DFT results

formula; symmetry; case; method; median group speed of heat-carrying modes in the direction of best heat conduction [km s⁻¹]; κ-weighted median phonon lifetime for transport along the most conductive direction [ps]
Li4SrN2; I41/amd; at 600 K; r²SCAN; 3.1; 1.2
BaPtRuO6; P312; T = 300 K; r²SCAN; 2.0; 7.1
BaAlGeF; P4/nmm; T = 300 K; r²SCAN; 1.5; 9.0
Ba3Al2N4; Pnna; T = 600 K; r²SCAN; 2.9; 0.58